Simulation summary

ScCo2Zn4 [I4/mmm]; r²SCAN; 3d-projected electron count per Sc site in the occupied bands: 2.3; centre of gravity of the occupied Sc 3d states with respect to the Fermi energy: -2.04 eV; 3d-projected electron count per Co site in the occupied bands: 7.9; centre of gravity of the occupied Co 3d states with respect to the Fermi energy: -2.26 eV; 3d-projected electron count per Zn site in the occupied bands: 9.9; centre of gravity of the occupied Zn 3d states with respect to the Fermi energy: -7.49 eV
Au6In2Sb [P-3m1]; r²SCAN; 5s-projected electron count per Sb site in the occupied bands: 1.8; centre of gravity of the occupied Sb 5s states with respect to the Fermi energy: -9.48 eV; 5p-projected electron count per Sb site in the occupied bands: 3.3; centre of gravity of the occupied Sb 5p states with respect to the Fermi energy: -4.17 eV
Gd2ZrO5 [Cmcm]; r²SCAN; 2p-projected electron count per O site in the occupied bands: 4.9; mean energy of the filled oxygen 2p states measured from the valence band edge: -1.74 eV
BaCsO4P [Pnma]; r²SCAN; 5p-projected electron count per Cs site in the occupied bands: 5.9; mean energy of the filled cesium 5p states measured from the valence band edge: -6.18 eV; 5p-projected electron count per Ba site in the occupied bands: 5.9; mean energy of the filled barium 5p states measured from the valence band edge: -10.55 eV; 3p-projected electron count per P site in the occupied bands: 1.1; mean energy of the filled phosphorus 3p states measured from the valence band edge: -4.23 eV
Nd5As2O10Cl [C2/m]; r²SCAN; 2p-projected electron count per O site in the occupied bands: 4.9; mean energy of the filled oxygen 2p states measured from the valence band edge: -2.42 eV; 3p-projected electron count per Cl site in the occupied bands: 5.5; mean energy of the filled chlorine 3p states measured from the valence band edge: -2.22 eV
Ca2CuIr3Si4 [P-4m2]; r²SCAN; 5d-projected electron count per Ir site in the occupied bands: 8.3; centre of gravity of the occupied Ir 5d states with respect to the Fermi energy: -3.43 eV; 3d-projected electron count per Cu site in the occupied bands: 9.7; centre of gravity of the occupied Cu 3d states with respect to the Fermi energy: -3.77 eV; 3p-projected electron count per Si site in the occupied bands: 3.0; centre of gravity of the occupied Si 3p states with respect to the Fermi energy: -4.06 eV
CuLuRbTe3 [Cmcm]; r²SCAN+rVV10; 4p-projected electron count per Rb site in the occupied bands: 6.0; centre of gravity of the occupied Rb 4p states with respect to the Fermi energy: -11.08 eV; 5d-projected electron count per Lu site in the occupied bands: 2.1; 4f-projected electron count per Lu site in the occupied bands: 14; centre of gravity of the occupied Lu 4f states with respect to the Fermi energy: -4.61 eV; 3d-projected electron count per Cu site in the occupied bands: 9.7
InSb2Se [Cm]; r²SCAN+rVV10; 5s-projected electron count per In site in the occupied bands: 1.4; centre of gravity of the occupied In 5s states with respect to the Fermi energy: -4.85 eV; 5p-projected electron count per In site in the occupied bands: 1.6; 5s-projected electron count per Sb site in the occupied bands: 1.7; centre of gravity of the occupied Sb 5s states with respect to the Fermi energy: -9.27 eV; 5p-projected electron count per Sb site in the occupied bands: 3.1
BiHfTi4 [C2/m]; r²SCAN; 5d-projected electron count per Hf site in the occupied bands: 3.2; centre of gravity of the occupied Hf 5d states with respect to the Fermi energy: -1.53 eV; 3d-projected electron count per Ti site in the occupied bands: 2.9; centre of gravity of the occupied Ti 3d states with respect to the Fermi energy: -1.25 eV; 6s-projected electron count per Bi site in the occupied bands: 1.6; centre of gravity of the occupied Bi 6s states with respect to the Fermi energy: -11.98 eV
CuRh2Sn2 [Pmma]; r²SCAN; 4d-projected electron count per Rh site in the occupied bands: 8.5; centre of gravity of the occupied Rh 4d states with respect to the Fermi energy: -2.77 eV; 3d-projected electron count per Cu site in the occupied bands: 9.8; centre of gravity of the occupied Cu 3d states with respect to the Fermi energy: -2.92 eV; 5s-projected electron count per Sn site in the occupied bands: 1.4; centre of gravity of the occupied Sn 5s states with respect to the Fermi energy: -8.14 eV
AlCFe2Mn [C2/m]; r²SCAN; 3d-projected electron count per Mn site in the occupied bands: 5.7; centre of gravity of the occupied Mn 3d states with respect to the Fermi energy: -2.60 eV; 3d-projected electron count per Fe site in the occupied bands: 6.6; centre of gravity of the occupied Fe 3d states with respect to the Fermi energy: -2.86 eV; 3p-projected electron count per Al site in the occupied bands: 2.6; centre of gravity of the occupied Al 3p states with respect to the Fermi energy: -3.50 eV
La3Ir7Zn2 [R-3m]; r²SCAN; 3d-projected electron count per Zn site in the occupied bands: 9.9; centre of gravity of the occupied Zn 3d states with respect to the Fermi energy: -7.43 eV
BeSnTh [P6_3/mmc]; r²SCAN; 6d-projected electron count per Th site in the occupied bands: 2.8; centre of gravity of the occupied Th 6d states with respect to the Fermi energy: -2.31 eV; 5f-projected electron count per Th site in the occupied bands: 0.4; centre of gravity of the occupied Th 5f states with respect to the Fermi energy: -1.91 eV; 5s-projected electron count per Sn site in the occupied bands: 1.0; centre of gravity of the occupied Sn 5s states with respect to the Fermi energy: -8.51 eV
B2CoIr5Mg2 [P4/mbm]; r²SCAN; 3d-projected electron count per Co site in the occupied bands: 7.5; centre of gravity of the occupied Co 3d states with respect to the Fermi energy: -3.61 eV; 5d-projected electron count per Ir site in the occupied bands: 8.1; centre of gravity of the occupied Ir 5d states with respect to the Fermi energy: -3.25 eV; 2p-projected electron count per B site in the occupied bands: 2.7; centre of gravity of the occupied B 2p states with respect to the Fermi energy: -5.31 eV
CsKGa2Br8 [R-3]; r²SCAN+rVV10; 5p-projected electron count per Cs site in the occupied bands: 6.0; mean energy of the filled cesium 5p states measured from the valence band edge: -6.21 eV; 3p-projected electron count per K site in the occupied bands: 6.0; mean energy of the filled potassium 3p states measured from the valence band edge: -11.75 eV; 4s-projected electron count per Ga site in the occupied bands: 0.9; mean energy of the filled gallium 4s states measured from the valence band edge: -6.75 eV
Br8In2NpPb [P2/m]; r²SCAN+U; 6s-projected electron count per Pb site in the occupied bands: 2.0; mean energy of the filled lead 6s states measured from the valence band edge: -7.52 eV; 6p-projected electron count per Pb site in the occupied bands: 1.3; 5s-projected electron count per In site in the occupied bands: 1.9; mean energy of the filled indium 5s states measured from the valence band edge: -2.44 eV; 5p-projected electron count per In site in the occupied bands: 0.8